crystal & symmetry & system & theory & remark & result \\
\hline
an O vacancy with added F near the interface of HfO2 on Si(001) & - & 6.5 Å into the amorphous HfO2 from interface 1, the upper (001) face of Si against HfO2 & r²SCAN & one site in one model; shallow levels aren't counted & thermodynamically stable charge state across the entire band gap of Si 1 e \\
GaN & - & Be_Ga-v_Ga pair, total spin moment of 2 μB in the +2 charge state and 1 μB in the +1 charge state & HSE06 & the same atoms are lower as another defect; such values missed their lab check & PL FWHM (0 K, electron capture, initial charge +2) 0.42 eV \\
the reaction RuCl2(CO)3* → RuCl2(CO)2* + CO* on Al-terminated RuAl(100) precovered with 5.6 CH3 per nm² & - & 1.07 nm² cell & r2SCAN+rVV10//rev-vdW-DF2 & the same calculation in rev-vdW-DF2 missed its lab check on clean surfaces' barriers; the layer rearranges into a higher form than its reference, and a lower one may exist & transition-state energy relative to the adsorbed reactant 1.08 eV \\
amorphous phase of In-Ga-Zn-O with 5:1:3 cation stoichiometry & - & O atom (bonded to 1 In and 2 Ga; 3.36 Å from the defect) at interstitial H (charge -1; as a hydroxyl; nearest metals Zn at 2.4 Å, Zn at 2.5 Å, In at 2.7 Å, In at 3.0 Å and Zn at 3.1 Å) & r²SCAN & not checked against measurements; a learned potential made the glass; it may ionize in a larger cell; metals trap two of the electrons, and in HSE06 such forms are almost never as stable as charge +1; without the cell's charged background, about 0.2 eV higher per unit of positive charge; with the core hole its sign may differ & initial-state ΔBE(O 1s) vs. the O mean in the defect-free film -0.27 eV; initial-state O 1s core-level binding energy shift relative to the same atom in the defect-free structure 0.00 eV \\
reaction AlH2(EtCp)* → AlH(EtCp)* + H* on Al/Co-terminated CoAl(110) & - & - & RPBE//rev-vdW-DF2 & an adsorbate's ring lies on the surface, and has nearly left its metal & transition-state energy relative to the adsorbed reactant 0.05 eV \\
Al(CH3CH(CH2)CH3) adsorbed on Al-terminated NiAl(100) & - & - & rev-vdW-DF2 & - & shortest adsorbate-surface Al-Al bond length 2.68 angstrom; aluminum–carbon bond length in the adsorbate 2.00 angstrom; r_max(C–C), adsorbate-internal bonds 1.54 angstrom \\
wurtzite BeO & - & v_O defect, total spin moment of 1 μB in the +1 charge state and 0 μB in the 0 charge state & HSE06 & such energies were too low in their lab check & vertical luminescence energy for conduction-band electron capture, initial defect charge +1 3.63 eV; E_abs for electron photoemission to the conduction band from q = 0 (vertical) 7.36 eV; vertical photoluminescence energy for hole capture at charge 0 2.20 eV; vertical photoionisation energy for hole release from charge state +1 5.93 eV \\
Si3N4/Al0.25Ga0.75N (polar faces) & - & Si atom (bonded to 3 N at 1.76 to 1.83 Å and 1 Si at 2.58 Å; 1.3 Å from the defect's centre; 3.3 Å into the amorphous Si3N4 from the interface at the N face (000-1) of Al0.25Ga0.75N) at an N vacancy (charge +1; 4.0 Å into the amorphous Si3N4 from the interface at the N face (000-1) of Al0.25Ga0.75N) in a stack & HSE06 ΔSCF & atoms' shifts narrowly missed their lab check; one small model of the interface; the frozen core made Si's shifts 12% too large in test molecules & core-level shift (CLS) of Si 2p from its mean binding energy inside the pristine (defect-free) amorphous Si3N4 -0.42 eV \\
bare monoclinic HfO2(001) & - & ordered monolayer of the carboxylic acid C12H24O3 (R-COOH → RCOO* + H*, R = 11-hydroxyundecyl, H* on a surface anion), 2.53 molecules per nm², 2 per cell & r2SCAN+rVV10 on rev-vdW-DF2 geometries & this kind of calculation missed its lab check; such changes were mostly too negative; the surface may rebuild to a lower form; includes a rearrangement of the surface & coating-induced work function change Δφ from the vacuum level shift under flat-band conditions -1.75 eV \\
hydroxylated (101) face of α-cristobalite SiO2 with 4.9 OH nm⁻² present as single silanols & - & band of the O-H stretch of hydrogen-bonded OH bonded to Si (one mode per cell) at the reacting site before the step O-HfCl3* + glycol → O-HfCl2(OCH2CH2OH)* + HCl (earlier: HfCl4 binds at O-H and loses Cl as HCl), 1.6 nm² surface cell & PBEsol & such values missed their lab check in r2SCAN+rVV10 & wave number (harmonic) 3441 1/cm \\
anatase TiO2 & I41/amd & Y_Ti-H_i pair, charge +1, spin 1/2, about Cs symmetry, nucleus: H with 1 O at 0.97 Å, part of the defect, 4.98 Å from the atom with the most spin & r2SCAN on HSE06 geometries & a lower, rearranged state exists & isotropic ¹H HFCC a_iso -0.02 MHz; ¹H anisotropic hyperfine constant b (A∥ = a + 2b) 0.54 MHz; site spin magnetisation (Voronoi-cell integration) 0.000 electrons \\
non-crystalline HfOF2 & - & reaction Hf* + 4 F* + 4 HBr(g) → Hf vacancy + HfBr4(g) + 4 HF(g) at a top Hf atom (originally bonded to 6 F), 1.39 nm² supercell & RPBE//r2SCAN+rVV10 & r2SCAN+rVV10 missed its lab check on which materials etch; one site of one small amorphous model & total reaction energy per atom removed 1.70 eV \\
thermal ALD of Pt on Pt(111) from Pt(CH3)2(CO)2, then NH3, then H2 & - & doses: 10 Pa for 2 s then 100 Pa for 10 s then 100 Pa for 10 s, with 5 s purges & a mean-field microkinetic model on RPBE//rev-vdW-DF2 (worse than guessing on published processes) & this model missed its lab check; the model has no sink for the precursor's carbon, so any that stays limits growth; saturation is unsure, as dense layers rebuild the surface; self-limited growth, with solid C favoured & net per-cycle Pt growth at 100 °C 1.3 atoms/nm²; net per-cycle Pt growth at 200 °C 2.4 atoms/nm²; net per-cycle Pt growth at 300 °C 2.5 atoms/nm²; net per-cycle Pt growth at 400 °C 2.7 atoms/nm² \\
amorphous phase of In-Ga-Zn-O with 1:3:6 cation stoichiometry & - & Ga atom (with a share of the trapped electrons; neighbours O at 1.86, 1.90 and 1.98 Å; nearest metal Ga at 2.43 Å; 1.47 Å from the defect) at an O vacancy (charge 0; the missing O was bonded to 2 Ga and 1 Zn; nearest metals Ga at 1.5 Å, Ga at 1.6 Å, Zn at 2.4 Å, Ga at 3.3 Å and Zn at 3.5 Å) & r²SCAN & not checked against measurements; a learned potential made the glass; with the core hole its sign may differ & initial-state ΔBE(Ga 1s) vs. the Ga mean in the defect-free film 0.32 eV; initial-state Ga 1s core-level binding energy shift relative to the same atom in the defect-free structure 0.25 eV \\
interstitial H near the interface of SiO2 on relaxed Si0.75Ge0.25(001) & - & within amorphous SiO2, 5.8 Å off interface 2, attached to 1 O in charge state q = +1, to 1 Si in charge state q = -1 & HSE06 & one site in one model; one charge is only metastable; its depth differs with its charge; this method missed its lab check & +1/0 trap level above the Si0.75Ge0.25 valence band edge 1.18 eV; distance below the Si0.75Ge0.25 CBM of the Fermi level at which charge states +1 and 0 have equal formation energy -0.17 eV; thermodynamic transition level ε(+1/0) relative to the valence band maximum of amorphous SiO2 5.28 eV; CTL (+1/0) depth below the a-SiO2 CBM 2.19 eV; 0/-1 trap level above the Si0.75Ge0.25 valence band edge -0.15 eV; distance below the Si0.75Ge0.25 CBM of the Fermi level at which charge states 0 and -1 have equal formation energy 1.16 eV \\
Si/Ti-terminated C54-TiSi2(131) with one Ti atom at 2.8 Å depth replaced by Br & - & cell edges a₀ < b₀ < c₀, Br sits off the site in the optimized structure & rev-vdW-DF2 & a host atom moved far off its site; metastable, as a structure with a displaced host atom lies over 1 eV lower & height h of Br above the top atoms of the bare surface -1.92 angstrom; off-site relaxation distance of bromine 0.94 angstrom; distance from the bromine atom to its nearest silicon neighbor 2.45 angstrom; distance from the bromine atom to its nearest titanium neighbor 2.51 angstrom; atoms-in-molecules (AIM) charge of bromine -0.64 e; largest shift in a host atom's position 1.20 angstrom \\